First-principles data

Within r2SCAN+rVV10, monoclinic Sn2K2Se5 [C2/c, #15] (absolute temperature 300 K) is found to have a phonon thermal conductivity along the a axis of 0.68 W m-1 K-1, a lattice thermal conductivity along the b axis of 0.47 W m-1 K-1 and a lattice thermal conductivity along [001] of 0.79 W m-1 K-1.

Bi3InTe6 [R3m] (at 300 K) was studied in r2SCAN+rVV10, where its phonon thermal conductivity along the a axis equals 0.96 W m-1 K-1 and its lattice thermal conductivity along the b axis equals 0.96 W m-1 K-1.